[r2SCAN+rVV10 + transition-state theory with a kT/h prefactor] unsaturated Ga bond with As_2O back-bonds near the interface of Al2O3 on cation-terminated In0.5Ga0.5As(001), 0.5 Å into the In0.5Ga0.5As from interface 1, the upper cation-terminated (001) face of In0.5Ga0.5As against Al2O3, total charge 0, reaction: Ga-H + H2O → Ga-OH + H2 (remark: one path at one site in one model; not checked against measurements): log10(kf/s⁻¹) with zero-point energy correction at 125 °C = -0.8, log10(kf/s⁻¹) with zero-point energy correction at 400 °C = 5.1
[HISS + transition-state theory with a kT/h prefactor] near-interface Si dangling bond with three C back-bonds at Al2O3/4H-SiC(0001), 0.9 Å into the 4H-SiC from interface 1, the Si face, (0001), of 4H-SiC against Al2O3, total charge 0, reaction: Si-H → bare Si + H on a nearby anion (remark: one path at one site in one model; the same calculation in HSE06 missed its lab check): log10(kf/s⁻¹) with zero-point energy correction at 125 °C = -19.1, log10(kf/s⁻¹) with zero-point energy correction at 400 °C = -5.8
[HSE06 + transition-state theory with a kT/h prefactor] regular O atom near the interface of SiO2 on Si0.75Ge0.25(001) strained to Si, 0.5 Å into the amorphous SiO2 from interface 2, total charge +1, reaction: H in a bond of the channel → H on the interface's O (remark: one path at one site in one model; an end point may not be fully relaxed; more than one step, with one saddle converged; the reactants have a lower arrangement; not checked against measurements): log10(kf/s⁻¹) with zero-point energy correction at 125 °C = -2.1, log10(kf/s⁻¹) with zero-point energy correction at 400 °C = 4.3
[r2SCAN + transition-state theory with a kT/h prefactor] threefold-coordinated Si atom with one dangling bond and three Si neighbours, near the interface between HfO2 and Si(001), 0.6 Å into the Si from interface 1, the upper (001) face of Si against HfO2, total charge 0, reaction: Si-H + H2O → Si-OH + H2 (remark: one path at one site in one model; not checked against measurements): log10(kf/s⁻¹) with zero-point energy correction at 125 °C = -7.6, log10(kf/s⁻¹) with zero-point energy correction at 400 °C = 1.0, log10(k_rev/s⁻¹) with zero-point energy correction at 125 °C = -7.0, log10(k_rev/s⁻¹) with zero-point energy correction at 400 °C = 1.4
[RPBE + transition-state theory with a kT/h prefactor] a Si dangling bond (backed by three Si) near the interface of Al2O3 on Si(001), 0.5 Å into the Si from interface 2, the lower (001) face of Si against Al2O3, total charge 0, reaction: among the atoms of Si-Cl + H2O, a step that breaks Si-Cl, Al-O and O-H and forms Si-O, Al-Cl and O-H (remark: one path at one site in one model; a more direct path may be much lower; not checked against measurements): log10(kf/s⁻¹) with zero-point energy correction at 125 °C = 6.9, log10(kf/s⁻¹) with zero-point energy correction at 400 °C = 9.6
[HISS + transition-state theory with a kT/h prefactor] Si_db (back-bonded to two Si and one O) in the vicinity of the interface of HfO2/SiO2 on a Si(001) substrate (model no. 2), 0.5 Å into the Si from interface 1, the upper (001) face of Si against SiO2, total charge 0, reaction: Si• + HF → Si-F + H (remark: one path at one site in one model; the released atom ends up bonded, not free; an end point may not be fully relaxed; the reactants have a lower arrangement; not checked against measurements): log10(kf/s⁻¹) with zero-point energy correction at 125 °C = 0.1, log10(kf/s⁻¹) with zero-point energy correction at 400 °C = 5.6
[r2SCAN+rVV10 + transition-state theory with a kT/h prefactor] a regular Si-Si bond near the interface of SiO2 on Si(001) (model 2), 1.9 Å into the Si from interface 1, total charge 0, reaction: Si-Si + HF → Si-F + H-Si (remark: one path at one site in one model; an end point may not be fully relaxed; the reactants have a lower arrangement; not checked against measurements): log10(kf/s⁻¹) with zero-point energy correction at 125 °C = -4.4, log10(kf/s⁻¹) with zero-point energy correction at 400 °C = 2.9
[HISS + transition-state theory with a kT/h prefactor] an O vacancy near the interface of GeO2 on Ge(001), 5.1 Å into the amorphous GeO2 from interface 2, total charge +1, reaction: among the atoms of Ge-H-Ge, a step that breaks Ge-H and forms O-H (remark: one path at one site in one model; a more direct path may be much lower; not checked against measurements): log10(kf/s⁻¹) with zero-point energy correction at 125 °C = -22.7, log10(kf/s⁻¹) with zero-point energy correction at 400 °C = -7.9, log10(k_rev/s⁻¹) with zero-point energy correction at 125 °C = -16.5, log10(k_rev/s⁻¹) with zero-point energy correction at 400 °C = -4.2
[HISS + transition-state theory with a kT/h prefactor] host N atom near the interface of Si3N4 on Si(001), 2.0 Å into the amorphous Si3N4 from interface 2, total charge +1, reaction: H in a bond of the channel → H on the interface's N (remark: one path at one site in one model; not checked against measurements): log10(kf/s⁻¹) with zero-point energy correction at 125 °C = -15.9, log10(kf/s⁻¹) with zero-point energy correction at 400 °C = -3.9, log10(k_rev/s⁻¹) with zero-point energy correction at 125 °C = -11.0, log10(k_rev/s⁻¹) with zero-point energy correction at 400 °C = -1.0
[HSE06 + transition-state theory with a kT/h prefactor] normal As-As bond close to the interface between Al2O3 and the As-terminated GaAs(001) surface, 1.0 Å into the GaAs from interface 1, the upper As-terminated (001) face of GaAs against Al2O3, total charge 0, reaction: As-As + NH3 → As-NH2 + H-As (remark: one path at one site in one model; not checked against measurements): log10(kf/s⁻¹) with zero-point energy correction at 125 °C = -12.7, log10(kf/s⁻¹) with zero-point energy correction at 400 °C = -2.0
[HISS + transition-state theory with a kT/h prefactor] O vacancy near where SiO2 meets the (11-20) face of 4H-SiC, 1.2 Å into the amorphous SiO2 from interface 1, total charge 0, reaction: Si-Si + H2 → Si-H + H-Si (remark: one path at one site in one model; not checked against measurements): log10(kf/s⁻¹) with zero-point energy correction at 125 °C = -9.7, log10(kf/s⁻¹) with zero-point energy correction at 400 °C = -0.2, log10(k_rev/s⁻¹) with zero-point energy correction at 125 °C = -16.1, log10(k_rev/s⁻¹) with zero-point energy correction at 400 °C = -4.0
[r2SCAN + transition-state theory with a kT/h prefactor] oxygen vacancy near the a-La2O3/a-SiO2 interface, 6.1 Å into the amorphous La2O3 from interface 1, total charge +2, reaction: H in the O vacancy + H on a nearby anion → the vacancy + H2 (remark: one path at one site in one model; not checked against measurements): log10(kf/s⁻¹) with zero-point energy correction at 125 °C = -0.5, log10(kf/s⁻¹) with zero-point energy correction at 400 °C = 5.2
[r2SCAN+rVV10 + transition-state theory with a kT/h prefactor] O vacancy near the interface of a-Al2O3 on ML MoS2, 2.1 Å into the amorphous Al2O3 from interface 1, total charge 0, reaction: the O vacancy + H2 → 2 H on its cations (remark: one path at one site in one model; may include a change elsewhere in the stack; not checked against measurements): log10(kf/s⁻¹) with zero-point energy correction at 125 °C = 8.8, log10(kf/s⁻¹) with zero-point energy correction at 400 °C = 10.7, log10(k_rev/s⁻¹) with zero-point energy correction at 125 °C = -3.8, log10(k_rev/s⁻¹) with zero-point energy correction at 400 °C = 3.3
[RPBE + transition-state theory with a kT/h prefactor] Ga dangling bond back-bonded to three N atoms near the HfO2/GaN(0001) interface, 0.7 Å into the GaN from interface 1, the Ga face, (0001), of GaN against HfO2, total charge 0, reaction: Ga-H → bare Ga + H on a nearby anion (remark: one path at one site in one model; not checked against measurements): log10(kf/s⁻¹) with zero-point energy correction at 125 °C = -8.2, log10(kf/s⁻¹) with zero-point energy correction at 400 °C = 0.7
[RPBE + transition-state theory with a kT/h prefactor] near-interface Ga dangling bond backed by three N, SiO2 on the polar faces of Al0.25Ga0.75N, 0.6 Å into the Al0.25Ga0.75N from interface 1, the metal face, (0001), of Al0.25Ga0.75N against SiO2, total charge 0, reaction: among the atoms of Ga-H + NH3, a step that breaks Ga-H, Ga-O and N-H and forms Al-N, Al-H, Ga-O and H-H (remark: one path at one site in one model; a more direct path may be much lower; the H2 is bound to the site; not checked against measurements): log10(kf/s⁻¹) with zero-point energy correction at 125 °C = -8.5, log10(kf/s⁻¹) with zero-point energy correction at 400 °C = 0.5, log10(k_rev/s⁻¹) with zero-point energy correction at 125 °C = 1.5, log10(k_rev/s⁻¹) with zero-point energy correction at 400 °C = 6.4
[HISS + transition-state theory with a kT/h prefactor] V_O near the orthorhombic HfO2(100)/amorphous SiO2 interface, 3.0 Å into the orthorhombic HfO2 from interface 1, total charge +1, reaction: H in the O vacancy → the vacancy + H on a nearby anion (remark: one path at one site in one model; not checked against measurements): log10(kf/s⁻¹) with zero-point energy correction at 125 °C = -27.2, log10(kf/s⁻¹) with zero-point energy correction at 400 °C = -10.6, log10(k_rev/s⁻¹) with zero-point energy correction at 125 °C = -2.1, log10(k_rev/s⁻¹) with zero-point energy correction at 400 °C = 4.3
[HISS + transition-state theory with a kT/h prefactor] (Ga2Al)≡N• dangling bond near the Si3N4/polar Al0.25Ga0.75N interfaces, 1.0 Å into the Al0.25Ga0.75N from interface 2, the N face, (000-1), of Al0.25Ga0.75N against Si3N4, total charge 0, reaction: N-H → bare N + H on a nearby anion (remark: one path at one site in one model; the bonds that change differ from those named; not checked against measurements): log10(kf/s⁻¹) with zero-point energy correction at 125 °C = 3.8, log10(kf/s⁻¹) with zero-point energy correction at 400 °C = 7.7, log10(k_rev/s⁻¹) with zero-point energy correction at 125 °C = -1.0, log10(k_rev/s⁻¹) with zero-point energy correction at 400 °C = 4.9
[r2SCAN + transition-state theory with a kT/h prefactor] dangling bond on a Ge atom back-bonded to two Ge and one Si, near the interface between SiO2 and unstrained Si0.25Ge0.75(001), 0.5 Å into the Si0.25Ge0.75 from interface 2, total charge 0, reaction: Ge• + HF → Ge-F + H (remark: one path at one site in one model; a route with other bond changes is lower; not checked against measurements): log10(kf/s⁻¹) with zero-point energy correction at 125 °C = -7.1, log10(kf/s⁻¹) with zero-point energy correction at 400 °C = 1.3, log10(k_rev/s⁻¹) with zero-point energy correction at 125 °C = 7.6, log10(k_rev/s⁻¹) with zero-point energy correction at 400 °C = 10.0
[HISS + transition-state theory with a kT/h prefactor] threefold-coordinated Ge atom with one dangling bond and three Ge neighbours, near the interface between SiO2 and Ge(001), 1.1 Å into the Ge from interface 2, total charge 0, reaction: Ge• + HF → Ge-F + H (remark: one path at one site in one model; a route with other bond changes is lower; not checked against measurements): log10(kf/s⁻¹) with zero-point energy correction at 125 °C = -14.2, log10(kf/s⁻¹) with zero-point energy correction at 400 °C = -2.9, log10(k_rev/s⁻¹) with zero-point energy correction at 125 °C = 4.7, log10(k_rev/s⁻¹) with zero-point energy correction at 400 °C = 8.3
[HSE06 + transition-state theory with a kT/h prefactor] a Si dangling bond (backed by one Ge, one O and one Si) near the interface of HfO2/SiO2 on Si0.75Ge0.25(001) strained to Si, 0.6 Å into the Si0.75Ge0.25 from interface 1, the upper (001) face of Si0.75Ge0.25 against SiO2, total charge -1, reaction: Si-H + H in a bond of the channel → bare Si + H2 (remark: one path at one site in one model; the bonds that change differ from those named; only one step of a longer route, starting from an intermediate; this method missed its lab check): log10(kf/s⁻¹) with zero-point energy correction at 125 °C = -1.1, log10(kf/s⁻¹) with zero-point energy correction at 400 °C = 4.8, log10(k_rev/s⁻¹) with zero-point energy correction at 125 °C = 3.7, log10(k_rev/s⁻¹) with zero-point energy correction at 400 °C = 7.7
[HISS + transition-state theory with a kT/h prefactor] three-coordinated Si bonded to one Ge, one O and one Si near the interface of HfO2/SiO2 on Si0.5Ge0.5(001) biaxially strained to Si, 0.7 Å into the Si0.5Ge0.5 from interface 1, the upper (001) face of Si0.5Ge0.5 against SiO2, total charge 0, reaction: among the atoms of Si• + H2S, a step that breaks Ge-Si, Hf-S and S-H and forms Si-H and Si-S (remark: one path at one site in one model; a more direct path may be much lower; not checked against measurements): log10(kf/s⁻¹) with zero-point energy correction at 125 °C = -11.2, log10(kf/s⁻¹) with zero-point energy correction at 400 °C = -1.1, log10(k_rev/s⁻¹) with zero-point energy correction at 125 °C = -8.9, log10(k_rev/s⁻¹) with zero-point energy correction at 400 °C = 0.2
[r2SCAN + transition-state theory with a kT/h prefactor] Si•(Si₂Ge) dangling bond near the SiO2/Si0.5Ge0.5(001) interface with the Si0.5Ge0.5 held to the Si in-plane lattice, 0.8 Å into the Si0.5Ge0.5 from interface 2, total charge 0, reaction: Si-H + H′2 → Si-H′ + HH′ (remark: one path at one site in one model; the same calculation in HSE06 missed its lab check): log10(kf/s⁻¹) with zero-point energy correction at 125 °C = -16.3, log10(kf/s⁻¹) with zero-point energy correction at 400 °C = -4.1, log10(k_rev/s⁻¹) with zero-point energy correction at 125 °C = -11.1, log10(k_rev/s⁻¹) with zero-point energy correction at 400 °C = -1.0
[HISS + transition-state theory with a kT/h prefactor] Al2O3/Al0.25Ga0.75N(0001) interface with a nearby oxygen vacancy, 1.1 Å into the amorphous Al2O3 from interface 1, the Ga face, (0001), of Al0.25Ga0.75N against Al2O3, total charge +2, reaction: H in the O vacancy + H on a nearby anion → the vacancy + H2 (remark: one path at one site in one model; the reactants have a lower arrangement; not checked against measurements): log10(kf/s⁻¹) with zero-point energy correction at 125 °C = 6.9, log10(kf/s⁻¹) with zero-point energy correction at 400 °C = 9.6
[r2SCAN + transition-state theory with a kT/h prefactor] dangling bond on a germanium atom with two Ge and one O nearest neighbors, in the vicinity of the Al2O3/Ge(001) interface, 0.3 Å into the Ge from interface 2, the lower (001) face of Ge against Al2O3, total charge 0, reaction: Ge-H + HF → Ge-F + H2 (remark: one path at one site in one model; the reactants have a lower arrangement; not checked against measurements): log10(kf/s⁻¹) with zero-point energy correction at 125 °C = -2.0, log10(kf/s⁻¹) with zero-point energy correction at 400 °C = 4.3